First-principles data

Within PBE+D4, cuprite Cu2O (+4.5% strain applied along the [110] axis) is found to have a calculated direct band gap of 0.499 eV. In experiments on unstrained Cu2O (Pn-3m), the band gap is 2.1 eV (direct). ordered Sn0.5Ge0.5Se in Pmc21 (+1% biaxial strain parallel to (001)) was studied in GW (G₀W₀@PBE), where its calculated direct band gap equals 1.200 eV. Within PBEsol, LaAs2FeO6 in R3m is found to have a maximum local spin moment of 3.945 μ_B. Pt3NiGeSi3 in Pm (external pressure of 2.5 GPa) was studied in r2SCAN+SOC, where its DOS within ~0.2 eV of EF equals 0.259 states/eV per atom.